Simulation summary

PBEsol predicts that LiMgAgSn in F-43m has a density of states within about 0.2 eV of the Fermi energy of 0.186 states/eV per atom, an average Fermi velocity of 8.835 10⁵ m/s, a Voigt–Reuss–Hill shear modulus of 19.41 GPa, an E_VRH of 52.46 GPa, an elastic stiffness coefficient c11 of 64.35 GPa and an elastic stiffness coefficient c12 of 56.04 GPa. PBE gives AlAgRhRu in F-43m a density of states within about 0.2 eV of the Fermi energy of 1.157 states/eV per atom and an average Fermi velocity of 2.912 10⁵ m/s. PBEsol predicts that SrSi in Cmcm has a density of states within about 0.2 eV of the Fermi energy of 0.388 states/eV per atom, an average Fermi velocity of 3.822 10⁵ m/s, a direction-averaged Drude plasma frequency of 2.554 eV and a mean ρ0 × λ over crystal directions of 34.20 10⁻¹⁶ Ω m². PBE predicts that epsilon-HfH2 in I4/mmm (-0.8% biaxial strain in the (001) plane) has a density of states within about 0.2 eV of the Fermi energy of 0.183 states/eV per atom and an average Fermi velocity of 4.734 10⁵ m/s. PBEsol predicts that TiSi in Fm-3m has a density of states within about 0.2 eV of the Fermi energy of 0.299 states/eV per atom, an average Fermi velocity of 3.510 10⁵ m/s, a direction-averaged Drude plasma frequency of 2.430 eV and a mean ρ0 × λ over crystal directions of 34.91 10⁻¹⁶ Ω m². r²SCAN gives In3Ag in P-6m2 a density of states within about 0.2 eV of the Fermi energy of 0.373 states/eV per atom, a direction-averaged Drude plasma frequency of 8.911 eV, an intraband plasma energy for polarisation parallel to the basal plane of 8.901 eV, a Drude ħω_p (c-axis component) of 8.929 eV, a mean ρ0 × λ over crystal directions of 8.792 10⁻¹⁶ Ω m² and an ab-plane ρ × λ of 8.643 10⁻¹⁶ Ω m². PBE gives TaW2 in I4/mmm a density of states within about 0.2 eV of the Fermi energy of 0.410 states/eV per atom and an average Fermi velocity of 7.697 10⁵ m/s. BLYP gives Nb2W in P-3m1 (on the lattice of WMo2) a density of states within about 0.2 eV of the Fermi energy of 0.815 states/eV per atom and an average Fermi velocity of 5.508 10⁵ m/s. revPBE gives Mn2B in I4/mcm a density of states within about 0.2 eV of the Fermi energy of 0.797 states/eV per atom. PBEsol gives Heusler AlNi2Hf in Fm-3m (on the lattice of HfNi2Ga) a density of states within about 0.2 eV of the Fermi energy of 0.706 states/eV per atom, an average Fermi velocity of 3.940 10⁵ m/s and a largest local magnetic moment (spin contribution) of 0.000 Bohr magnetons. PBE gives hcp Sc in P63/mmc (-4.5% uniaxial strain along [0001]) a density of states within about 0.2 eV of the Fermi energy of 1.732 states/eV per atom, an average Fermi velocity of 2.758 10⁵ m/s, a direction-averaged Drude plasma frequency of 4.230 eV, an intraband plasma energy for polarisation parallel to the basal plane of 3.447 eV, a Drude ħω_p (c-axis component) of 5.470 eV and a mean ρ0 × λ over crystal directions of 8.479 10⁻¹⁶ Ω m². r²SCAN gives B2 RuZr in Pm-3m a density of states within about 0.2 eV of the Fermi energy of 0.254 states/eV per atom, a direction-averaged Drude plasma frequency of 4.775 eV and a mean ρ0 × λ over crystal directions of 17.44 10⁻¹⁶ Ω m². rev-vdW-DF2 gives CrB-type NiB (+3% biaxial strain in the (001) plane) a density of states within about 0.2 eV of the Fermi energy of 0.315 states/eV per atom, an average Fermi velocity of 4.216 10⁵ m/s, a strain energy Es of 18.17 meV atom⁻¹ and an avg. in-plane stress (+ = tension) of 11.71 GPa. PBEsol gives L12 TiPd3 in Pm-3m (+0.8% uniaxial strain along [001]) (remark: doubtful) a density of states within about 0.2 eV of the Fermi energy of 0.324 states/eV per atom. r²SCAN gives infinite-layer CuCaO2 (at 20 GPa) a density of states within about 0.2 eV of the Fermi energy of 0.164 states/eV per atom, an average Fermi velocity of 6.959 10⁵ m/s, a direction-averaged Drude plasma frequency of 4.656 eV, an intraband plasma energy for polarisation parallel to the basal plane of 5.675 eV, a Drude ħω_p (c-axis component) of 0.786 eV and a mean ρ0 × λ over crystal directions of 16.74 10⁻¹⁶ Ω m². LDA gives Pb2ZnSTe2 in P-3m1 a density of states within about 0.2 eV of the Fermi energy of 0.038 states/eV per atom, a Voigt–Reuss–Hill shear modulus of 21.05 GPa, an E_VRH of 56.51 GPa, an elastic stiffness coefficient c11 of 85.07 GPa, an elastic stiffness coefficient c12 of 48.42 GPa and an elastic stiffness coefficient c13 of 46.28 GPa. PBE gives anti-CdI2-type Ag2F a density of states within about 0.2 eV of the Fermi energy of 0.120 states/eV per atom. PBEsol predicts that AgAl3 in P63/mmc has a density of states within about 0.2 eV of the Fermi energy of 0.433 states/eV per atom. PBEsol+SOC predicts that AlB2-type ZrB2 (at 2.5 GPa) has a density of states within about 0.2 eV of the Fermi energy of 0.097 states/eV per atom. rev-vdW-DF2 gives TiTaC2 in R-3m a density of states within about 0.2 eV of the Fermi energy of 0.293 states/eV per atom and an average Fermi velocity of 6.782 10⁵ m/s. PBEsol gives ZrN in Fm-3m (on the lattice of TiN) a density of states within about 0.2 eV of the Fermi energy of 0.255 states/eV per atom, an average Fermi velocity of 12.35 10⁵ m/s, a direction-averaged Drude plasma frequency of 10.54 eV and a mean ρ0 × λ over crystal directions of 5.615 10⁻¹⁶ Ω m². PBEsol gives AlRhTaTi in P4mm a density of states within about 0.2 eV of the Fermi energy of 0.637 states/eV per atom, an average Fermi velocity of 2.978 10⁵ m/s, a Voigt–Reuss–Hill shear modulus of 86.42 GPa, an E_VRH of 221.4 GPa, an elastic stiffness coefficient c11 of 339.4 GPa and an elastic stiffness coefficient c12 of 79.41 GPa. PBE predicts that SrAl4 in I4/mmm (on the lattice of SrGa4) has a density of states within about 0.2 eV of the Fermi energy of 0.262 states/eV per atom. PBEsol predicts that fluorite-type Ga2Pt has a density of states within about 0.2 eV of the Fermi energy of 0.381 states/eV per atom, an average Fermi velocity of 10.59 10⁵ m/s, a direction-averaged Drude plasma frequency of 8.260 eV and a mean ρ0 × λ over crystal directions of 8.077 10⁻¹⁶ Ω m².